We ran r2SCAN + transition-state theory on H interstitial in 2:3:1 (In:Ga:Zn) amorphous In-Ga-Zn oxide (174-atom model no. 8) (remark: a learned potential made the glass; not checked against measurements) and found that its ratio of proton to deuteron diffusion coefficients at 100 °C is 2.7, its ratio of proton to deuteron diffusion coefficients at 200 °C is 2.1, its ratio of proton to deuteron diffusion coefficients at 300 °C is 1.8 and its ratio of proton to deuteron diffusion coefficients at 400 °C is 1.7.
When H_i in a melt-quenched a-InGaZnO₄ model, dT/dt = -3 K/ps during the quench (168-atom model no. 3) is calculated with r2SCAN + transition-state theory (remark: a learned potential made the glass; not checked against measurements), the ratio of proton to deuteron diffusion coefficients at 100 °C is 2.4, the ratio of proton to deuteron diffusion coefficients at 200 °C is 1.9, the ratio of proton to deuteron diffusion coefficients at 300 °C is 1.6 and the ratio of proton to deuteron diffusion coefficients at 400 °C is 1.5.
We ran r2SCAN + transition-state theory on H interstitial in 4:2:3 (In:Ga:Zn) amorphous In-Ga-Zn oxide (168-atom model no. 5) (remark: a learned potential made the glass; not checked against measurements) and found that its ratio of proton to deuteron diffusion coefficients at 100 °C is 2.3, its ratio of proton to deuteron diffusion coefficients at 200 °C is 1.9, its ratio of proton to deuteron diffusion coefficients at 300 °C is 1.7 and its ratio of proton to deuteron diffusion coefficients at 400 °C is 1.6.
We ran r2SCAN + transition-state theory on H interstitial in 3:2:1 (In:Ga:Zn) amorphous In-Ga-Zn oxide (174-atom model no. 4) (remark: a learned potential made the glass; not checked against measurements) and found that its ratio of proton to deuteron diffusion coefficients at 100 °C is 1.1, its ratio of proton to deuteron diffusion coefficients at 200 °C is 1.1, its ratio of proton to deuteron diffusion coefficients at 300 °C is 1.1 and its ratio of proton to deuteron diffusion coefficients at 400 °C is 1.2.
When interstitial H in amorphous Ga-Zn oxide (Ga:Zn = 5:1) (174-atom sample no. 1) is calculated with r2SCAN + transition-state theory (remark: a learned potential made the glass; not checked against measurements), the ratio of proton to deuteron diffusion coefficients at 100 °C is 1.1, the ratio of proton to deuteron diffusion coefficients at 200 °C is 1.1, the ratio of proton to deuteron diffusion coefficients at 300 °C is 1.2 and the ratio of proton to deuteron diffusion coefficients at 400 °C is 1.2.
We ran r2SCAN + transition-state theory on H interstitial in 2:1:1 (In:Ga:Zn) amorphous In-Ga-Zn oxide (171-atom model no. 4) (remark: a learned potential made the glass; not checked against measurements) and found that its ratio of proton to deuteron diffusion coefficients at 100 °C is 2.3, its ratio of proton to deuteron diffusion coefficients at 200 °C is 2.1, its ratio of proton to deuteron diffusion coefficients at 300 °C is 1.9 and its ratio of proton to deuteron diffusion coefficients at 400 °C is 1.8.
When H_i in a-In-Ga-O (In:Ga = 1:2) (180-atom model no. 5) is calculated with r2SCAN + transition-state theory (remark: a learned potential made the glass; not checked against measurements), the ratio of proton to deuteron diffusion coefficients at 100 °C is 2.4, the ratio of proton to deuteron diffusion coefficients at 200 °C is 2.1, the ratio of proton to deuteron diffusion coefficients at 300 °C is 1.9 and the ratio of proton to deuteron diffusion coefficients at 400 °C is 1.8.
When H interstitial in 3:1:1 (In:Ga:Zn) amorphous In-Ga-Zn oxide (168-atom model no. 5) is calculated with r2SCAN + transition-state theory (remark: a learned potential made the glass; not checked against measurements), the ratio of proton to deuteron diffusion coefficients at 100 °C is 1.5, the ratio of proton to deuteron diffusion coefficients at 200 °C is 1.4, the ratio of proton to deuteron diffusion coefficients at 300 °C is 1.4 and the ratio of proton to deuteron diffusion coefficients at 400 °C is 1.4.